crystal  space group  system  method  remark  result
Au2Ga2Se3S  No. 5  temperature: 600 K  r2SCAN  -  phonon thermal conductivity (κ_ph) 0.48 W/mK; isotopically pure lattice thermal conductivity 0.48 W/mK; lattice contribution to the thermal conductivity with 100 nm grains 0.40 W/mK; lattice heat diffusivity 0.28 mm²/s; volumetric heat capacity at constant volume 1.70 MJ/(m³ K); heat-capacity-weighted anharmonic phonon linewidth as a percentage of frequency 6.8
Ba6SeS5  No. 12  temperature: 300 K  r²SCAN+rVV10  -  phonon thermal conductivity (κ_ph) 5.4 W/mK; isotopically pure lattice thermal conductivity 5.4 W/mK; lattice contribution to the thermal conductivity with 100 nm grains 2.8 W/mK; lattice heat diffusivity 4.5 mm²/s; volumetric heat capacity at constant volume 1.20 MJ/(m³ K); heat-capacity-weighted anharmonic phonon linewidth as a percentage of frequency 2.2
full-Heusler Ru2TiSi  -  temperature: 300 K  r2SCAN  -  phonon thermal conductivity (κ_ph) 33 W/mK; isotopically pure lattice thermal conductivity 42 W/mK; lattice contribution to the thermal conductivity with 100 nm grains 23 W/mK; lattice heat diffusivity 12 mm²/s; volumetric heat capacity at constant volume 2.77 MJ/(m³ K); heat-capacity-weighted anharmonic phonon linewidth as a percentage of frequency 0.32
SrTiSi3O9  No. 188  temperature: 300 K  r2SCAN  -  lattice contribution to the thermal conductivity parallel to a 2.5 W/mK; lattice contribution to the b-axis thermal conductivity 2.5 W/mK; κ_L along c 4.0 W/mK
LaYZn2As2O2  No. 99  temperature: 300 K  r2SCAN  -  lattice contribution to the thermal conductivity parallel to a 6.2 W/mK; lattice contribution to the b-axis thermal conductivity 6.2 W/mK; κ_L along c 2.2 W/mK
AlB2-type magnesium diboride  No. 191  temperature: 600 K  r2SCAN  metallic, and in good metals electrons carry most of the heat; by r2SCAN, their part is 110 W/(m K) at 300 K; the lattice part leaves out scattering by electrons, so may be too high  lattice contribution to the thermal conductivity parallel to a 34 W/mK; lattice contribution to the b-axis thermal conductivity 34 W/mK; κ_L along c 12 W/mK
orthorhombic holmium chromite  -  temperature: 600 K  r²SCAN+U  -  phonon thermal conductivity (κ_ph) 4.4 W/mK; isotopically pure lattice thermal conductivity 4.4 W/mK; lattice contribution to the thermal conductivity with 100 nm grains 3.1 W/mK; lattice heat diffusivity 1.2 mm²/s; volumetric heat capacity at constant volume 3.55 MJ/(m³ K); heat-capacity-weighted anharmonic phonon linewidth as a percentage of frequency 3.2
AlSiCN  No. 156  temperature: 600 K  r2SCAN  -  phonon thermal conductivity (κ_ph) 110 W/mK; isotopically pure lattice thermal conductivity 110 W/mK; lattice contribution to the thermal conductivity with 100 nm grains 52 W/mK; lattice heat diffusivity 33 mm²/s; volumetric heat capacity at constant volume 3.38 MJ/(m³ K); heat-capacity-weighted anharmonic phonon linewidth as a percentage of frequency 0.48